We ran DFT-HSE06 on cubic SrTiO3 in Pm-3m and found that its lattice constant a is 3.898 Å, its crystal density is 5.145 g cm⁻³, its avg. NN distance rNN is 2.110 Å and its mean interatomic distance between titanium and its 6 nearest neighbouring atoms is 1.949 Å. In experiments on it, a = 3.905 Å (perovskite, 298 K) and the density is 5.116 g/cm³ (perovskite, cubic, 298 K, X-ray). When Sc2TeS in R3m is calculated with DFT-r2SCAN, the lattice constant a is 3.815 Å and the length of lattice vector c is 20.20 Å.